Relaxed structures from a DFT study of these cases:
- an As dangling bond (backed by two Ga) with Se in place of the As near the interface of Al2O3 on As-terminated GaAs(001)
- an As dangling bond (backed by two Ga) near the interface of Al2O3 on As-terminated GaAs(001)

They can include metastable forms and reference structures, such as a clean host or a free molecule. Learned potentials proposed many of the starting structures, and made any amorphous part.

A periodic cell (Al56As55Ga48H3O78Se, charge +1, net moment 1 μB), relaxed in HSE06:
241
Lattice="11.3358 0 0 0 11.3358 0 -0.0883 -0.3394 31.3893" pbc="T T T"
As 9.62 3.471 0.025
As 3.621 3.514 0.264
As 1.098 6.507 0.252
As 7.555 7.342 0.3
As 0.862 0.406 0.375
H 0.037 5.456 0.526
As 10.336 10.04 0.553
As 4.861 10.168 0.74
As 6.562 0.589 0.912
Ga 8.586 5.3 1.376
Ga 11.166 2.542 1.61
Ga 5.385 2.688 1.743
Ga 2.708 5.282 1.677
Ga 0.04 8.075 1.79
Ga 5.901 8.188 1.871
Ga 2.756 11.032 1.879
Ga 8.579 10.951 2.074
As 7.079 3.99 2.983
As 4.237 6.752 3.034
As 1.32 3.866 3.143
As 9.842 6.692 3.107
As 1.44 9.494 3.235
As 4.127 1.18 3.271
As 9.943 1.179 3.281
As 7.143 9.553 3.444
Ga 5.653 5.341 4.481
Ga 11.273 5.311 4.547
Ga 8.413 2.591 4.56
Ga 2.872 8.087 4.604
Ga 0.006 10.986 4.617
Ga 5.605 11.056 4.65
Ga 2.714 2.558 4.673
Ga 8.552 8.057 4.705
As 7.054 1.139 6.014
As 9.854 3.943 6.02
As 4.229 3.969 5.987
As 1.396 6.701 5.99
As 7.028 6.697 6.035
As 4.215 9.579 6.027
As 9.941 9.563 6.044
As 1.373 1.071 6.07
Ga 5.625 2.544 7.418
Ga 11.267 2.5 7.434
Ga 2.812 5.338 7.443
Ga 0.022 8.143 7.43
Ga 5.645 8.174 7.43
Ga 8.482 11.011 7.407
Ga 8.454 5.322 7.465
Ga 2.808 10.994 7.465
As 4.237 1.107 8.847
As 1.377 3.909 8.847
As 9.901 6.755 8.843
As 7.068 9.595 8.84
As 9.874 1.081 8.867
As 7.036 3.917 8.881
As 4.218 6.777 8.862
As 1.398 9.561 8.873
Ga 2.806 2.509 10.267
Ga 8.456 2.497 10.282
Ga 11.294 5.326 10.264
Ga 5.639 5.371 10.27
Ga 2.81 8.172 10.305
Ga 8.485 8.17 10.253
Ga 5.67 11.038 10.255
Ga 11.297 10.973 10.259
As 1.394 1.05 11.653
As 7.08 1.083 11.734
As 9.84 3.947 11.697
As 4.22 3.966 11.678
As 1.379 6.725 11.702
As 7.085 6.758 11.702
As 4.25 9.627 11.671
As 9.866 9.576 11.705
Ga 11.265 2.461 12.994
Ga 5.68 2.591 13.068
Ga 2.798 5.335 13.145
Ga 11.253 8.11 13.086
Ga 5.688 8.231 13.056
Ga 2.85 11.036 13.105
Ga 8.437 5.337 13.198
Ga 8.49 10.985 13.174
As 1.345 3.801 14.425
As 1.391 9.525 14.425
As 9.919 1.114 14.525
As 4.243 1.237 14.465
As 4.292 6.839 14.483
As 9.888 6.739 14.632
As 7.014 9.595 14.608
As 7.014 3.923 14.655
Ga 0.183 11.099 15.821
Ga 5.648 -0.125 15.893
Ga 11.207 5.06 15.896
Ga 2.839 8.216 15.892
Ga 2.792 2.547 15.976
Ga 8.516 2.493 16.039
Ga 5.465 5.327 16.012
Ga 8.424 8.162 16.048
As 1.911 6.107 16.978
As 9.909 9.8 17.107
As 3.709 10.253 17.153
As 1.874 0.649 17.396
Se 7.08 1.054 17.447
As 3.668 4.397 17.431
As 10.122 3.587 17.492
As 7.038 6.667 17.525
H 1.454 6.389 18.39
Al 8.707 5.197 18.602
Al 10.022 9.856 19.483
Al 4.247 10.26 19.512
O 9.735 6.107 19.708
Al 6.381 7.395 19.745
O 10.884 8.336 19.968
O 5.049 8.719 20.016
O 5.361 0.279 20.103
O 8.386 10.158 20.069
O 8.196 4.321 20.155
O 2.573 10.304 20.177
O 2.736 1.969 20.28
O 2.22 7.475 20.255
Al 7.258 0.095 20.427
Al 1.486 0.564 20.448
O 5.477 3.243 20.425
Al 1.185 9.066 20.411
O 0.066 10.654 20.415
O 5.12 6.254 20.475
O 8.234 1.579 20.563
Al 4.456 1.784 20.587
O 0.262 1.952 20.621
O 0.355 4.62 20.639
Al 3.928 7.546 20.725
Al 7.244 3.059 20.813
O 2.842 4.668 20.83
Al 1.549 5.892 20.823
O 7.737 7.753 20.809
Al 9.886 4.753 20.943
Al 9.589 7.411 20.931
Al 1.535 3.255 20.968
Al 4.593 4.688 21.153
Al 9.985 1.653 21.299
Al 7.856 9.174 21.953
O 9.683 3.255 22.07
O 9.603 8.904 22.143
O 9.729 6.051 22.189
O 1.053 9.044 22.181
O 7.231 10.869 22.176
O 1.781 0.61 22.303
O 4.412 1.683 22.352
Al 10.933 10.118 22.419
O 10.143 0.392 22.5
O 1.317 6.356 22.533
O 3.752 7.714 22.457
O 7.011 2.886 22.59
O 1.475 3.431 22.906
O 4.853 4.507 22.866
O 4.168 10.241 22.922
Al 3.417 0.38 23.039
Al 2.06 7.9 23.038
O 6.661 8.488 23.2
Al 4.92 8.798 23.299
Al 8.564 3.048 23.427
Al 5.45 2.606 23.451
Al 1.349 1.786 23.595
Al 1.303 5.046 23.73
Al 7.526 0.212 23.805
Al 9.53 5.922 23.922
O 8.649 1.537 24.245
O 11.213 10.329 24.207
O 6.019 0.928 24.375
O 8.476 4.498 24.368
O 2.75 1.121 24.507
O 8.754 7.39 24.464
Al 10.058 0.401 24.574
O -0.026 1.786 24.635
Al 4.597 5.039 24.605
O 2.76 5.594 24.596
O 8.67 10.397 24.585
O 11.091 5.355 24.666
O 2.054 8.481 24.684
Al 6.719 7.652 24.858
O 4.959 3.307 24.958
O 6.277 5.922 25.034
O 4.914 8.238 24.965
Al 9.114 8.868 25.371
Al 0.777 9.512 25.422
Al 7.49 4.878 25.845
Al 3.469 9.006 25.834
O 4.249 10.594 25.942
Al 5.607 0.364 26.011
Al 2.861 0.54 26.198
O 7.568 8.504 26.281
O 10.728 8.74 26.306
Al -0.013 1.972 26.425
Al 2.737 6.022 26.392
O 1.927 10.33 26.405
O 10.309 0.498 26.514
O 4.149 5.024 26.484
Al 10.82 5.113 26.514
O 8.979 5.606 26.602
Al 4.733 3.375 26.736
O 4.458 1.508 26.844
O 1.717 1.861 26.824
O 6.988 0.05 26.927
O 10.612 3.455 26.974
O 6.551 3.823 26.969
O 1.143 5.601 26.963
O 3.165 7.673 26.977
Al 7.71 8.389 28.009
Al 11.114 8.67 28.129
Al 10.331 0.297 28.286
O 3.764 3.145 28.423
Al 8.826 5.642 28.381
O 7.419 6.724 28.492
Al 6.942 0.122 28.644
Al 1.741 2.354 28.569
O 10.551 5.509 28.625
O 9.403 8.592 28.629
O 11.213 1.757 28.706
Al 6.809 3.564 28.743
O 1.043 7.609 28.689
O 0.198 10.327 28.67
Al 4.45 1.389 28.754
Al 2.962 7.699 28.771
O 8.476 4.017 28.878
Al 1.051 5.729 28.903
O 5.142 -0.25 28.989
O 6.236 1.92 28.99
O 8.801 0 29.114
O 2.668 0.882 29.07
Al 10.551 3.524 29.054
O 1.065 3.885 29.137
O 2.914 5.889 29.073
O 7.106 9.53 29.227
O 4.839 7.784 29.3
O 5.664 4.854 29.409
O 2.943 9.421 29.382
Al 3.906 4.482 29.636
Al 1.754 10.739 29.561
Al 6.106 6.566 29.748
Al 4.758 9.541 29.743
Al 8.793 9.718 29.97
H 6.847 0.42 30.845

A periodic cell (Al56As55Ga48H3O78Se), relaxed in HSE06:
241
Lattice="11.3358 0 0 0 11.3358 0 -0.0883 -0.3394 31.3893" pbc="T T T"
As 9.626 3.471 0.029
As 3.622 3.517 0.263
As 1.103 6.508 0.251
As 7.552 7.334 0.301
As 0.866 0.404 0.375
H 0.044 5.455 0.527
As 10.338 10.04 0.552
As 4.863 10.164 0.74
As 6.564 0.587 0.911
Ga 8.587 5.297 1.382
Ga 11.17 2.544 1.618
Ga 5.386 2.689 1.742
Ga 2.713 5.284 1.68
Ga 0.044 8.073 1.791
Ga 5.905 8.185 1.876
Ga 2.759 11.03 1.88
Ga 8.582 10.952 2.076
As 7.082 3.987 2.987
As 4.242 6.751 3.041
As 1.327 3.867 3.148
As 9.846 6.691 3.108
As 1.445 9.492 3.236
As 4.133 1.179 3.272
As 9.948 1.177 3.286
As 7.15 9.552 3.448
Ga 5.66 5.34 4.49
Ga 8.418 2.591 4.569
Ga 11.279 5.312 4.556
Ga 2.877 8.088 4.613
Ga 0.014 10.983 4.625
Ga 2.723 2.557 4.679
Ga 8.561 8.055 4.713
Ga 5.612 11.056 4.657
As 7.059 1.14 6.021
As 9.86 3.944 6.026
As 4.237 3.968 5.993
As 1.402 6.703 5.996
As 7.037 6.696 6.04
As 4.221 9.58 6.032
As 1.382 1.07 6.075
As 9.954 9.558 6.051
Ga 5.632 2.546 7.436
Ga 11.275 2.5 7.444
Ga 5.655 8.175 7.44
Ga 8.494 11.009 7.412
Ga 2.82 5.341 7.452
Ga 8.463 5.324 7.482
Ga 0.034 8.141 7.453
Ga 2.816 10.995 7.481
As 1.385 3.912 8.849
As 7.084 9.597 8.841
As 4.243 1.109 8.86
As 9.883 1.077 8.867
As 7.046 3.92 8.894
As 4.226 6.779 8.864
As 9.91 6.753 8.861
As 1.413 9.562 8.891
Ga 2.809 2.516 10.282
Ga 8.467 2.489 10.293
Ga 11.305 5.318 10.288
Ga 5.645 5.38 10.287
Ga 2.835 8.174 10.33
Ga 8.495 8.177 10.274
Ga 5.691 11.041 10.265
Ga 11.302 10.975 10.28
As 1.397 1.06 11.662
As 7.09 1.086 11.747
As 9.857 3.919 11.706
As 4.229 3.969 11.686
As 1.393 6.726 11.707
As 7.089 6.769 11.714
As 4.295 9.625 11.682
As 9.874 9.581 11.724
Ga 11.261 2.436 13.052
Ga 5.688 2.597 13.09
Ga 11.277 8.114 13.108
Ga 5.73 8.251 13.117
Ga 2.877 11.042 13.086
Ga 2.81 5.338 13.16
Ga 8.45 5.327 13.182
Ga 8.494 10.993 13.206
As 1.353 3.804 14.442
As 1.409 9.586 14.388
As 4.244 1.243 14.471
As 4.291 6.856 14.495
As 9.909 1.091 14.594
As 9.867 6.73 14.594
As 7.02 3.942 14.66
As 7.069 9.612 14.687
Ga 5.648 -0.106 15.918
Ga 11.199 5.094 15.88
Ga 2.796 8.242 15.875
Ga 0.105 11.004 15.901
Ga 2.79 2.545 16.004
Ga 5.475 5.358 16.028
Ga 8.499 2.506 16.071
Ga 8.585 8.237 16.126
As 1.894 6.14 16.971
As 3.705 10.252 17.148
As 10.562 9.17 17.165
As 1.863 0.639 17.398
As 3.662 4.424 17.43
Se 6.964 1.186 17.498
As 10.122 3.62 17.49
As 7.061 6.712 17.511
H 1.434 6.427 18.381
Al 8.695 5.222 18.595
Al 10.075 9.812 19.379
Al 4.255 10.252 19.496
O 9.704 6.124 19.722
Al 6.39 7.398 19.736
O 5.055 8.716 20.019
O 8.456 10.179 19.966
O 5.365 0.266 20.089
O 8.187 4.319 20.145
O 10.899 8.312 20.103
O 2.595 10.305 20.184
Al 7.3 0.078 20.338
O 2.74 1.983 20.266
O 2.234 7.482 20.259
Al 1.491 0.565 20.396
O 5.469 3.239 20.415
Al 1.197 9.071 20.413
O 0.081 10.645 20.398
O 8.244 1.577 20.549
O 5.129 6.251 20.477
Al 4.459 1.772 20.56
O 0.264 1.955 20.598
O 0.346 4.63 20.629
Al 3.939 7.542 20.726
Al 7.238 3.047 20.783
O 2.83 4.681 20.823
Al 1.533 5.909 20.806
O 7.723 7.776 20.829
Al 1.531 3.261 20.941
Al 9.873 4.756 20.929
Al 9.58 7.42 20.962
Al 4.583 4.682 21.132
Al 9.988 1.647 21.27
Al 7.843 9.157 21.993
O 9.687 3.251 22.054
O 7.246 10.856 22.12
O 9.712 6.038 22.198
O 9.576 8.902 22.203
O 1.081 9.072 22.192
O 1.779 0.619 22.274
O 4.413 1.667 22.332
Al 10.927 10.111 22.379
O 10.149 0.394 22.487
O 1.307 6.363 22.525
O 3.758 7.703 22.462
O 7.006 2.881 22.568
O 1.469 3.433 22.89
O 4.841 4.493 22.852
Al 3.403 0.375 23.013
Al 2.061 7.902 23.028
O 4.149 10.23 22.971
O 6.651 8.493 23.232
Al 4.909 8.786 23.315
Al 5.443 2.606 23.423
Al 8.559 3.043 23.398
Al 1.343 1.785 23.562
Al 1.295 5.045 23.708
Al 7.521 0.211 23.754
Al 9.52 5.909 23.923
O 8.642 1.532 24.218
O 11.2 10.323 24.189
O 6.02 0.913 24.354
O 8.471 4.481 24.363
Al 10.052 0.397 24.529
O 2.74 1.119 24.489
O 8.739 7.37 24.479
O -0.03 1.784 24.61
Al 4.589 5.027 24.589
O 2.753 5.581 24.585
O 8.652 10.398 24.566
O 11.087 5.345 24.663
O 2.045 8.457 24.686
O 4.968 3.298 24.945
Al 6.71 7.642 24.875
O 6.27 5.91 25.032
O 4.903 8.219 24.98
Al 9.107 8.871 25.347
Al 0.768 9.506 25.397
Al 7.485 4.86 25.834
Al 3.456 9.002 25.831
O 4.246 10.586 25.948
Al 5.609 0.354 25.99
Al 2.858 0.531 26.175
O 7.567 8.506 26.283
O 10.721 8.74 26.293
Al -0.014 1.966 26.389
Al 2.73 6.018 26.374
O 1.921 10.321 26.385
O 10.308 0.5 26.502
O 4.138 5.012 26.473
Al 10.819 5.099 26.503
O 8.976 5.583 26.599
Al 4.731 3.366 26.722
O 4.457 1.502 26.829
O 1.709 1.846 26.818
O 6.981 0.049 26.925
O 10.621 3.441 26.972
O 6.546 3.814 26.966
O 1.139 5.595 26.959
O 3.158 7.664 26.976
Al 7.718 8.385 28.008
Al 11.115 8.669 28.111
Al 10.333 0.299 28.271
O 3.771 3.137 28.415
Al 8.823 5.626 28.377
O 7.424 6.72 28.493
Al 6.939 0.116 28.639
Al 1.725 2.338 28.562
O 10.547 5.494 28.627
O 9.41 8.591 28.626
Al 4.447 1.38 28.737
O 11.213 1.749 28.725
Al 6.802 3.555 28.738
O 1.037 7.603 28.683
O 0.198 10.325 28.659
Al 2.958 7.691 28.766
O 8.47 4.004 28.879
Al 1.049 5.722 28.893
O 5.139 -0.258 28.988
O 6.233 1.911 28.988
O 8.805 0.001 29.104
O 2.666 0.875 29.065
Al 10.555 3.515 29.057
O 1.069 3.878 29.132
O 2.911 5.883 29.073
O 7.115 9.528 29.225
O 4.839 7.78 29.298
O 5.662 4.851 29.403
O 2.937 9.412 29.381
Al 3.904 4.473 29.627
Al 1.75 10.734 29.558
Al 6.107 6.561 29.746
Al 4.749 9.536 29.743
Al 8.803 9.723 29.961
H 6.852 0.412 30.844

A periodic cell (Al56As55Ga48H3O78Se), relaxed in HSE06:
241
Lattice="11.3358 0 0 0 11.3358 0 -0.0883 -0.3394 31.3893" pbc="T T T"
As 9.625 3.479 0.029
As 1.105 6.517 0.249
As 3.624 3.526 0.262
As 7.552 7.343 0.3
As 0.862 0.407 0.373
H 0.042 5.465 0.517
As 10.333 10.043 0.551
As 4.858 10.169 0.738
As 6.558 0.593 0.911
Ga 8.584 5.305 1.382
Ga 11.165 2.549 1.619
Ga 5.382 2.694 1.745
Ga 2.708 5.289 1.68
Ga 0.04 8.079 1.791
Ga 5.9 8.191 1.873
Ga 2.753 11.034 1.881
Ga 8.575 10.957 2.074
As 7.076 3.995 2.988
As 4.235 6.758 3.04
As 1.321 3.873 3.148
As 9.841 6.698 3.111
As 1.436 9.498 3.239
As 4.125 1.184 3.273
As 9.939 1.183 3.285
As 7.142 9.558 3.446
Ga 5.651 5.348 4.491
Ga 8.41 2.597 4.57
Ga 11.271 5.317 4.557
Ga 2.869 8.093 4.614
Ga 0.002 10.991 4.627
Ga 2.713 2.562 4.681
Ga 8.55 8.064 4.713
Ga 5.603 11.061 4.659
As 7.047 1.148 6.023
As 4.226 3.975 5.994
As 9.851 3.95 6.027
As 1.392 6.708 5.998
As 7.026 6.705 6.042
As 4.212 9.586 6.034
As 1.37 1.077 6.077
As 9.935 9.572 6.053
Ga 11.262 2.506 7.448
Ga 5.62 2.554 7.437
Ga 0.017 8.152 7.444
Ga 5.643 8.182 7.445
Ga 8.475 11.021 7.424
Ga 2.809 5.345 7.457
Ga 8.451 5.33 7.481
Ga 2.804 11.001 7.481
As 4.23 1.115 8.86
As 9.867 1.091 8.879
As 1.372 3.916 8.855
As 7.032 3.929 8.895
As 4.214 6.785 8.87
As 9.895 6.767 8.854
As 1.392 9.569 8.885
As 7.062 9.606 8.853
Ga 2.796 2.514 10.288
Ga 8.45 2.51 10.307
Ga 11.291 5.336 10.278
Ga 5.637 5.388 10.294
Ga 2.805 8.178 10.323
Ga 8.483 8.185 10.276
Ga 5.663 11.048 10.28
Ga 11.284 10.977 10.281
As 1.369 1.064 11.666
As 4.214 3.974 11.685
As 9.832 3.972 11.707
As 1.375 6.731 11.713
As 7.074 6.79 11.722
As 4.233 9.64 11.684
As 9.861 9.584 11.731
As 7.078 1.089 11.75
Ga 11.231 2.469 13.02
Ga 5.672 2.6 13.084
Ga 11.254 8.11 13.116
Ga 5.685 8.274 13.093
Ga 2.813 11.035 13.121
Ga 2.795 5.338 13.164
Ga 8.439 5.375 13.219
Ga 8.487 11.001 13.217
As 1.345 3.795 14.436
As 4.221 1.231 14.453
As 4.296 6.841 14.493
As 1.379 9.524 14.459
As 9.941 1.102 14.561
As 7.025 3.938 14.645
As 9.888 6.76 14.669
As 7.032 9.597 14.655
Ga 5.646 -0.094 15.898
Ga 11.206 5.059 15.901
Ga 2.836 8.206 15.904
Ga 0.111 10.98 15.933
Ga 2.788 2.526 15.993
Ga 5.488 5.332 16.018
Ga 8.487 2.474 16.053
Ga 8.544 8.261 16.152
As 1.92 6.09 16.987
As 3.712 10.249 17.148
As 9.558 10.197 17.172
As 1.866 0.627 17.41
As 3.691 4.38 17.427
Se 6.797 1.345 17.471
As 10.111 3.58 17.488
As 7.061 6.689 17.511
H 1.456 6.356 18.401
Al 8.702 5.195 18.589
Al 10.022 9.822 19.427
Al 4.253 10.237 19.497
O 9.742 6.089 19.7
Al 6.399 7.368 19.734
O 10.892 8.313 19.968
O 5.063 8.703 20.016
O 5.359 0.251 20.111
O 8.197 4.309 20.149
O 8.379 10.107 20.143
O 2.232 7.462 20.249
O 2.581 10.28 20.173
O 2.743 1.96 20.27
Al 7.255 0.079 20.424
Al 1.489 0.545 20.402
O 5.479 3.227 20.423
Al 1.187 9.05 20.4
O 0.064 10.629 20.426
O 8.241 1.557 20.549
O 5.128 6.235 20.467
Al 4.461 1.767 20.567
O 0.268 1.935 20.605
O 0.364 4.603 20.627
Al 3.941 7.529 20.712
Al 7.247 3.039 20.789
O 2.847 4.654 20.819
Al 1.554 5.88 20.801
O 7.748 7.712 20.812
Al 1.542 3.238 20.946
Al 9.891 4.732 20.921
Al 9.598 7.392 20.926
Al 4.597 4.671 21.137
Al 9.99 1.63 21.275
Al 7.88 9.185 21.896
O 9.692 3.233 22.053
O 9.745 6.024 22.179
O 9.614 8.876 22.159
O 1.067 9.028 22.174
O 7.219 10.872 22.183
O 1.785 0.597 22.279
O 4.417 1.665 22.34
O 3.77 7.697 22.447
Al 10.941 10.104 22.382
O 10.144 0.381 22.495
O 1.331 6.341 22.518
O 7.016 2.87 22.574
O 1.482 3.417 22.891
O 4.856 4.491 22.854
Al 3.414 0.366 23.019
Al 2.077 7.887 23.018
O 4.156 10.221 22.955
O 6.681 8.485 23.181
Al 4.941 8.784 23.28
Al 5.453 2.595 23.433
Al 8.569 3.032 23.404
Al 1.353 1.771 23.566
Al 1.312 5.031 23.707
Al 7.528 0.204 23.801
Al 9.539 5.904 23.904
O 8.653 1.529 24.24
O 11.221 10.317 24.184
O 6.023 0.922 24.376
O 8.488 4.48 24.355
Al 10.065 0.388 24.536
O 2.749 1.109 24.492
O 8.761 7.365 24.462
O -0.021 1.777 24.611
Al 4.605 5.028 24.588
O 2.766 5.576 24.585
O 8.678 10.393 24.584
O 11.102 5.338 24.654
O 2.065 8.458 24.672
Al 6.741 7.639 24.831
O 4.968 3.297 24.947
O 4.932 8.223 24.95
O 6.287 5.909 25.017
Al 9.126 8.858 25.345
Al 0.787 9.498 25.393
Al 7.5 4.863 25.826
Al 3.485 8.989 25.809
O 4.252 10.58 25.949
Al 5.608 0.353 26.003
Al 2.861 0.525 26.18
O 7.582 8.494 26.266
O 10.739 8.73 26.287
Al -0.007 1.964 26.39
Al 2.742 6.014 26.373
O 1.924 10.32 26.387
O 10.319 0.498 26.506
O 4.155 5.017 26.474
Al 10.83 5.098 26.494
O 8.989 5.586 26.594
Al 4.74 3.367 26.723
O 4.458 1.499 26.835
O 1.716 1.845 26.821
O 6.988 0.041 26.924
O 10.63 3.442 26.968
O 6.558 3.816 26.959
O 1.149 5.594 26.954
O 3.175 7.663 26.963
Al 7.724 8.387 27.992
Al 11.125 8.672 28.105
Al 10.339 0.3 28.275
O 3.781 3.141 28.415
Al 8.834 5.63 28.37
O 7.434 6.723 28.489
Al 6.947 0.116 28.638
Al 1.728 2.339 28.565
O 10.556 5.497 28.626
O 9.417 8.593 28.615
Al 4.453 1.384 28.741
O 11.216 1.753 28.729
Al 6.813 3.558 28.732
O 1.048 7.605 28.673
O 0.204 10.326 28.661
Al 2.967 7.695 28.755
O 8.48 4.008 28.873
Al 1.057 5.725 28.888
O 5.146 -0.254 28.989
O 6.242 1.914 28.982
O 8.809 0.001 29.105
O 2.671 0.879 29.071
Al 10.559 3.521 29.057
O 1.075 3.881 29.132
O 2.919 5.886 29.065
O 7.12 9.526 29.214
O 4.845 7.783 29.292
O 5.672 4.854 29.399
O 2.943 9.415 29.376
Al 3.914 4.479 29.624
Al 1.756 10.736 29.559
Al 6.115 6.566 29.74
Al 4.754 9.538 29.74
Al 8.806 9.718 29.955
H 6.845 0.422 30.844

A periodic cell (Al56As55Ga48H3O78Se, charge +2), relaxed in HSE06:
241
Lattice="11.3358 0 0 0 11.3358 0 -0.0883 -0.3394 31.3893" pbc="T T T"
As 9.618 3.465 0.024
As 3.623 3.504 0.265
As 1.099 6.499 0.255
As 7.562 7.342 0.295
As 0.866 0.405 0.38
H 0.037 5.449 0.534
As 10.342 10.037 0.552
As 4.863 10.165 0.741
As 6.566 0.584 0.914
Ga 8.591 5.298 1.369
Ga 11.172 2.537 1.602
Ga 5.393 2.684 1.74
Ga 2.712 5.275 1.674
Ga 0.045 8.072 1.787
Ga 5.907 8.184 1.864
Ga 2.762 11.028 1.879
Ga 8.585 10.947 2.07
As 7.088 3.985 2.981
As 4.245 6.744 3.027
As 1.326 3.857 3.139
As 9.848 6.687 3.104
As 1.446 9.488 3.234
As 4.138 1.174 3.271
As 9.951 1.174 3.275
As 7.151 9.545 3.438
Ga 8.424 2.583 4.55
Ga 5.661 5.335 4.471
Ga 11.282 5.304 4.537
Ga 2.881 8.078 4.593
Ga 0.011 10.981 4.608
Ga 5.616 11.045 4.641
Ga 2.723 2.552 4.664
Ga 8.558 8.051 4.697
As 7.071 1.123 6.005
As 9.868 3.933 6.012
As 4.239 3.961 5.981
As 1.409 6.689 5.982
As 7.036 6.689 6.028
As 4.227 9.567 6.019
As 9.946 9.559 6.037
As 1.383 1.063 6.062
Ga 5.641 2.529 7.392
Ga 11.281 2.493 7.422
Ga 2.824 5.329 7.435
Ga 8.466 5.313 7.447
Ga 0.033 8.137 7.405
Ga 5.654 8.161 7.42
Ga 2.82 10.983 7.445
Ga 8.493 11.002 7.407
As 4.255 1.094 8.826
As 1.392 3.898 8.846
As 9.915 6.749 8.822
As 7.074 9.58 8.841
As 9.897 1.074 8.866
As 7.053 3.897 8.858
As 4.231 6.763 8.862
As 1.411 9.548 8.853
Ga 2.839 2.494 10.242
Ga -0.029 5.332 10.241
Ga 5.656 5.337 10.243
Ga 8.501 8.15 10.234
Ga -0.01 10.962 10.242
Ga 5.666 11.021 10.242
Ga 8.476 2.497 10.263
Ga 2.811 8.162 10.286
As 1.448 1.026 11.639
As 7.091 1.074 11.703
As 4.238 3.949 11.675
As 9.855 3.963 11.684
As 1.392 6.717 11.7
As 7.112 6.709 11.678
As 4.232 9.617 11.673
As 9.893 9.556 11.682
Ga 0.002 2.491 12.908
Ga 5.704 2.569 13.043
Ga 5.662 8.154 12.971
Ga 2.813 5.323 13.131
Ga 11.266 8.1 13.079
Ga 8.506 10.975 13.109
Ga 8.464 5.333 13.222
Ga 2.851 11.012 13.153
As 9.987 1.128 14.393
As 1.371 3.792 14.416
As 4.307 1.225 14.496
As 4.3 6.819 14.479
As 1.346 9.511 14.489
As 7.036 9.496 14.477
As 7.013 3.893 14.669
As 9.919 6.755 14.673
Ga 5.673 11.016 15.78
Ga 0.129 11.149 15.824
Ga 8.68 2.53 15.898
Ga 11.246 5.055 15.901
Ga 2.847 8.191 15.895
Ga 2.812 2.535 15.971
Ga 5.473 5.322 16.024
Ga 8.393 8.166 16.034
As 1.945 6.082 16.993
As 9.496 10.178 17.115
As 3.728 10.239 17.158
Se 7.658 0.502 17.256
As 1.881 0.643 17.382
As 3.686 4.373 17.442
As 10.142 3.583 17.498
As 7.037 6.67 17.536
H 1.482 6.36 18.402
Al 8.713 5.2 18.609
Al 9.956 9.921 19.503
Al 4.241 10.283 19.529
O 9.748 6.109 19.706
Al 6.361 7.406 19.757
O 10.826 8.391 19.882
O 5.034 8.738 20.019
O 5.374 0.323 20.085
O 8.326 10.168 20.137
O 8.198 4.326 20.155
O 2.184 7.488 20.246
O 2.556 10.32 20.168
O 2.727 1.977 20.291
O 5.478 3.262 20.437
Al 1.144 9.088 20.386
O 0.048 10.684 20.381
Al 7.223 0.109 20.544
Al 1.473 0.577 20.476
O 5.093 6.274 20.471
O 8.198 1.591 20.569
Al 4.445 1.812 20.614
O 0.251 1.966 20.636
O 0.347 4.626 20.651
Al 3.897 7.568 20.72
O 2.835 4.676 20.838
Al 1.54 5.898 20.839
O 7.727 7.753 20.806
Al 7.242 3.089 20.86
Al 9.574 7.426 20.912
Al 1.526 3.265 20.992
Al 9.883 4.765 20.962
Al 4.583 4.709 21.173
Al 9.974 1.664 21.315
Al 7.843 9.169 21.971
O 9.66 3.263 22.081
O 9.597 8.905 22.129
O 9.717 6.07 22.188
O 1.015 9.048 22.156
O 7.21 10.87 22.25
O 1.773 0.618 22.317
O 4.409 1.693 22.37
O 3.722 7.736 22.449
Al 10.909 10.122 22.447
O 10.122 0.39 22.493
O 1.305 6.366 22.542
O 7.006 2.896 22.624
O 1.467 3.439 22.92
O 4.85 4.529 22.878
O 4.183 10.259 22.876
Al 2.034 7.92 23.035
Al 3.412 0.384 23.056
O 6.642 8.476 23.195
Al 4.902 8.807 23.297
Al 5.445 2.603 23.484
Al 8.562 3.055 23.461
Al 1.344 1.795 23.619
Al 1.295 5.059 23.749
Al 7.522 0.217 23.871
Al 9.521 5.938 23.927
O 11.211 10.343 24.218
O 8.651 1.541 24.274
O 6.011 0.948 24.404
O 8.47 4.514 24.381
O 2.746 1.123 24.519
O 8.745 7.405 24.465
Al 10.057 0.406 24.619
Al 4.586 5.052 24.621
O 2.752 5.606 24.609
O 8.675 10.397 24.615
O -0.033 1.792 24.654
O 11.08 5.368 24.671
O 2.043 8.509 24.676
Al 6.701 7.658 24.865
O 4.928 3.316 24.971
O 6.266 5.931 25.045
O 4.897 8.25 24.961
Al 9.103 8.864 25.4
Al 0.767 9.523 25.44
Al 3.456 9.016 25.843
Al 7.483 4.893 25.862
O 4.239 10.603 25.936
Al 5.591 0.372 26.037
Al 2.853 0.549 26.215
O 7.548 8.505 26.29
O 10.722 8.744 26.317
Al 2.727 6.028 26.409
O 1.921 10.338 26.42
O 10.306 0.499 26.528
Al -0.02 1.981 26.455
O 4.143 5.037 26.499
Al 10.809 5.126 26.525
O 8.972 5.624 26.613
O 1.715 1.876 26.829
Al 4.719 3.385 26.751
O 6.985 0.052 26.932
O 4.447 1.514 26.86
O 10.596 3.467 26.979
O 6.541 3.828 26.974
O 1.132 5.608 26.971
O 3.15 7.683 26.98
Al 7.692 8.389 28.019
Al 11.104 8.671 28.145
Al 10.325 0.297 28.302
O 3.747 3.151 28.432
Al 8.819 5.651 28.395
O 7.404 6.724 28.495
Al 1.747 2.368 28.576
O 10.543 5.516 28.636
O 9.389 8.593 28.633
Al 6.937 0.128 28.652
O 11.208 1.764 28.694
O 1.036 7.614 28.701
O 0.19 10.328 28.68
Al 4.443 1.395 28.771
Al 6.802 3.569 28.75
Al 2.955 7.705 28.778
O 8.468 4.024 28.884
Al 1.042 5.735 28.915
O 5.136 -0.245 28.99
O 6.229 1.925 28.996
O 8.793 -0.002 29.124
O 2.661 0.885 29.073
Al 10.544 3.531 29.058
O 1.057 3.891 29.144
O 2.907 5.894 29.075
O 7.093 9.532 29.235
O 4.833 7.786 29.302
O 5.654 4.855 29.415
O 2.941 9.426 29.386
Al 3.897 4.488 29.645
Al 1.751 10.741 29.565
Al 4.758 9.543 29.744
Al 6.096 6.566 29.754
Al 8.781 9.715 29.98
H 6.848 0.419 30.847
